Simulation summary

[PBEsol + a Boltzmann-Landauer line model] polycrystalline hcp Ru interconnect line with a 1 nm nonconducting liner, aspect ratio of 2, T = 295 K, totally diffuse walls, grain length matching line width (remark: not checked against measurements; some of the line model's inputs missed their lab checks; the grain boundaries' resistance may not be converged): line resistance per unit length at 8 nm trench width = 2620 Ω/μm, line resistance per unit length at 10 nm trench width = 1270 Ω/μm, line resistance per unit length at 15 nm trench width = 376 Ω/μm, line resistance per unit length at 20 nm trench width = 169 Ω/μm, line resistance per unit length at 50 nm trench width = 17.2 Ω/μm, line resistance per unit length at 12 nm trench width = 722 Ω/μm
[LAK on r²SCAN geometries] amorphous In-Ga-Zn-O (In:Ga:Zn = 2:1:3), O atom (bonded to 2 In and 1 Ga at 1.89 to 2.07 Å), melt-quench model no. 2, without defects (remark: such values missed their lab check; a learned potential made the glass): C_Q(¹⁷O) = 4.15 MHz